Computed values

## reaction Ru(CH2CHCHCH2)(PhEt)* → Ru(CH2CHCHCH2)* + PhEt* on Ru(0001) precovered with 7.5 H per nm², 1.59 nm² cell, PhEt: ethylbenzene
harmonic transition-state theory on r2SCAN+rVV10//rev-vdW-DF2 results
remark: the same calculation in rev-vdW-DF2 missed its lab check on clean surfaces' barriers; the barrier may be far too high, as the path may not begin at the reactant's lowest pose; may be too fast, as any rise to the separated fragments isn't counted
log10 of the forward rate constant in s⁻¹ at 200 °C: 8.3
log10 of the forward rate constant in s⁻¹ at 300 °C: 9.1
log10 of the forward rate constant in s⁻¹ at 400 °C: 9.6
log10(reaction probability per collision from the gas) at 300 °C, site blocking by the layer ignored: 0.0

## Langmuir–Hinshelwood step cyclo[C(CHCH)CHCHCHCHCH](a) + O(a) → cyclo[C(CCH)CHCHCHCHCH](a) + OH(a) over Mo(110)
harmonic transition-state theory on RPBE//rev-vdW-DF2 results
log10 of the forward rate constant in s⁻¹ at 200 °C, per site at unit coverages: -6.0
log10 of the forward rate constant in s⁻¹ at 300 °C, per site at unit coverages: -2.6
log10 of the forward rate constant in s⁻¹ at 400 °C, per site at unit coverages: -0.2
common logarithm of the rate constant of the back reaction in s⁻¹ per site, at 300 °C and unit coverages: 1.3